{"compound": "the gas-phase ion-pair formation e⁻ + n-C6H14 → CH3CH2CHCH2CH2CH3⁺ + H⁻ + e⁻", "system": "parent molecule: hexane", "method": "B2GP-PLYP-D3(BJ)//ωB97X-D3(BJ)", "remark": "not checked against measurements", "thermochemical threshold energy at 0 K [eV]": 10.52}
{"compound": "the gas-phase dissociative electron attachment e⁻ + SiF3(NMe2) → SiF2(NMe2)⁻ + F", "method": "CCSD(T)//ωB97X-D3(BJ)", "remark": "not checked against measurements", "thermochemical threshold energy at 0 K [eV]": 5.27}
{"compound": "the gas-phase dissociative electron attachment e⁻ + InMe2(NH2) → InMe2⁻ + NH2", "method": "CCSD(T)//ωB97X-D3(BJ)", "remark": "not checked against measurements", "thermochemical threshold energy at 0 K [eV]": 1.99}
{"compound": "BF2 + F⁺ + 2e⁻ channel in the electron ionization of gas-phase BF3", "method": "r²SCAN-D4//ωB97X-D3(BJ)", "remark": "not checked against measurements", "thermochemical threshold energy at 0 K [eV]": 24.65}
{"compound": "Cl-atom loss on electron ionization of gaseous MoF5Cl (products: MoF5⁺ + Cl + 2 e⁻)", "method": "CCSD(T)//ωB97X-D3(BJ)", "remark": "not checked against measurements; some of this molecule's thresholds have a large triples correction", "thermochemical threshold energy at 0 K [eV]": 12.13}
{"compound": "free-electron attachment to vapor-phase SiH2=NH with dissociation into SiHNH and H⁻", "system": "parent molecule: silanimine", "method": "CCSD(T)//ωB97X-D3(BJ)", "remark": "not checked against measurements", "thermochemical threshold energy at 0 K [eV]": 2.70}
{"compound": "gas-phase DEA channel Si(SH)4 + e⁻ → Si(SH)3 + SH⁻", "method": "B2GP-PLYP-D3(BJ)//ωB97X-D3(BJ)", "remark": "not checked against measurements", "thermochemical threshold energy at 0 K [eV]": 1.45}
{"compound": "gas-phase ion-pair formation e⁻ + Ni(MeCp)2 → Ni(MeCp)⁺ + MeCp⁻ + e⁻", "method": "B2GP-PLYP-D3(BJ)//ωB97X-D3(BJ)", "remark": "not checked against measurements; a ground state's spin is unsure", "thermochemical threshold energy at 0 K [eV]": 8.60}
{"compound": "F-loss channel forming VO2⁻ in DEA to gaseous VO2F", "method": "ωB97M-V//ωB97X-D3(BJ)", "remark": "not checked against measurements; unsure, as CCSD(T) disagrees", "thermochemical threshold energy at 0 K [eV]": 3.59}
{"compound": "gas-phase dissociative ionization e⁻ + Ir(acac)(CO)2 → Ir(CO)2⁺ + acac + 2 e⁻", "system": "acac: acetylacetonato", "method": "PBE0-D3(BJ)//ωB97X-D3(BJ)", "remark": "not checked against measurements; a ground state's spin is unsure", "thermochemical threshold energy at 0 K [eV]": 12.97}
{"compound": "gas-phase dissociative ionization e⁻ + MoO(OEt) → MoO⁺ + OEt + 2 e⁻", "method": "ωB97M-V//ωB97X-D3(BJ)", "remark": "not checked against measurements; a ground state's spin is unsure; a structure keeps a stray imaginary mode", "thermochemical threshold energy at 0 K [eV]": 11.98}
{"compound": "the gas-phase dissociative electron attachment e⁻ + Sb(OH)2 → Sb(OH)⁻ + OH", "method": "CCSD(T)//ωB97X-D3(BJ)", "remark": "not checked against measurements", "thermochemical threshold energy at 0 K [eV]": 2.33}
{"compound": "electron-induced heterolytic cleavage of gas-phase N(OH) into the N cation and the OH anion", "method": "B2GP-PLYP-D3(BJ)//ωB97X-D3(BJ)", "remark": "not checked against measurements", "thermochemical threshold energy at 0 K [eV]": 15.75}
{"compound": "Al(SiH3)⁻ + SiH3 channel of dissociative attachment to Al(SiH3)2 in the gas phase", "method": "r²SCAN-D4//ωB97X-D3(BJ)", "remark": "not checked against measurements", "thermochemical threshold energy at 0 K [eV]": 0.93}
{"compound": "the gas-phase dissociative electron attachment e⁻ + Nb(NtBu)Br → NbBr⁻ + NtBu", "method": "r²SCAN-D4//ωB97X-D3(BJ)", "remark": "not checked against measurements; a ground state's spin is unsure", "thermochemical threshold energy at 0 K [eV]": 4.04}
{"compound": "the gas-phase dissociative ionization e⁻ + MoOCl(OH) → MoOCl⁺ + OH + 2 e⁻", "method": "r²SCAN-D4//ωB97X-D3(BJ)", "remark": "not checked against measurements", "thermochemical threshold energy at 0 K [eV]": 12.89}
{"compound": "the gas-phase dissociative ionization e⁻ + LaCl2I → LaCl2⁺ + I + 2 e⁻", "method": "PBE0-D3(BJ)//ωB97X-D3(BJ)", "remark": "not checked against measurements; includes a large, rough spin-orbit shift", "thermochemical threshold energy at 0 K [eV]": 9.77}
{"compound": "the gas-phase ion-pair formation e⁻ + SiMe2Ph → SiMe2⁺ + Ph⁻ + e⁻", "method": "r²SCAN-D4//ωB97X-D3(BJ)", "remark": "not checked against measurements", "thermochemical threshold energy at 0 K [eV]": 9.92}
{"compound": "MoCl3Br + Br⁻ channel of DEA to gaseous MoCl3Br2", "method": "B2GP-PLYP-D3(BJ)//ωB97X-D3(BJ)", "remark": "not checked against measurements", "thermochemical threshold energy at 0 K [eV]": -1.72}
{"compound": "gas-phase dissociative ionization e⁻ + GeMe3(NEt2) → GeMe3 + NEt2⁺ (rearranged) + 2 e⁻", "method": "PBE0-D3(BJ)//ωB97X-D3(BJ)", "remark": "not checked against measurements", "thermochemical threshold energy at 0 K [eV]": 8.19}
{"compound": "the gas-phase dissociative ionization e⁻ + CoCp(N2) → CoCp + N2⁺ + 2 e⁻", "method": "ωB97M-V//ωB97X-D3(BJ)", "remark": "not checked against measurements", "thermochemical threshold energy at 0 K [eV]": 16.82}
{"compound": "Hf(NH2)2 + Cl⁺ + 2e⁻ channel in the electron ionization of gas-phase HfCl(NH2)2", "method": "B2GP-PLYP-D3(BJ)//ωB97X-D3(BJ)", "remark": "not checked against measurements; the spin-orbit correction may lower a closed shell slightly too much", "thermochemical threshold energy at 0 K [eV]": 18.10}
{"compound": "ionizing electron–Cu(NH2)2 collision in the gas phase that yields the Cu(NH2) cation, a neutral NH2 fragment and 2 free electrons", "method": "CCSD(T)//ωB97X-D3(BJ)", "remark": "not checked against measurements", "thermochemical threshold energy at 0 K [eV]": 10.59}
{"compound": "ion-pair production in the gas phase (e + BiOCl → BiCl⁺ + O⁻ + e)", "method": "ωB97M-V//ωB97X-D3(BJ)", "remark": "not checked against measurements", "thermochemical threshold energy at 0 K [eV]": 9.96}
{"compound": "gas-phase dissociative electron attachment e⁻ + HfMeCl → HfCl⁻ + CH3", "method": "CCSD(T)//ωB97X-D3(BJ)", "remark": "not checked against measurements; spin-contaminated", "thermochemical threshold energy at 0 K [eV]": 2.61}
{"compound": "gas-phase ion-pair formation e⁻ + Sn(OMe) → Sn⁺ + OCH3⁻ + e⁻", "method": "CCSD(T)//ωB97X-D3(BJ)", "remark": "not checked against measurements", "thermochemical threshold energy at 0 K [eV]": 8.77}
{"compound": "ion-pair production in the gas phase (e + HfF2Cl2 → HfF2Cl⁺ + Cl⁻ + e)", "method": "PBE0-D3(BJ)//ωB97X-D3(BJ)", "remark": "not checked against measurements", "thermochemical threshold energy at 0 K [eV]": 9.65}
{"compound": "the gas-phase ion-pair formation e⁻ + Si(NHMe) → Si⁻ + NHMe⁺ (rearranged) + e⁻", "method": "ωB97M-V//ωB97X-D3(BJ)", "remark": "not checked against measurements", "thermochemical threshold energy at 0 K [eV]": 8.85}
{"compound": "the gas-phase dissociative ionization e⁻ + CH2FCN → CHFCN + H⁺ + 2 e⁻", "system": "parent molecule: fluoroacetonitrile", "method": "CCSD(T)//ωB97X-D3(BJ)", "thermochemical threshold energy at 0 K [eV]": 17.55}
{"compound": "ion-pair production in the gas phase (e + BCl2I → BClI⁺ + Cl⁻ + e)", "method": "PBE0-D3(BJ)//ωB97X-D3(BJ)", "remark": "not checked against measurements", "thermochemical threshold energy at 0 K [eV]": 8.55}
{"compound": "the gas-phase dissociative electron attachment e⁻ + IrH2Cl2 → IrHCl2 + H⁻", "method": "PBE0-D3(BJ)//ωB97X-D3(BJ)", "remark": "not checked against measurements", "thermochemical threshold energy at 0 K [eV]": 2.10}
{"compound": "the gas-phase ion-pair formation e⁻ + MoO2Cl2(AsH3) → MoO2Cl(AsH3)⁺ + Cl⁻ + e⁻", "method": "B2GP-PLYP-D3(BJ)//ωB97X-D3(BJ)", "remark": "not checked against measurements", "thermochemical threshold energy at 0 K [eV]": 7.37}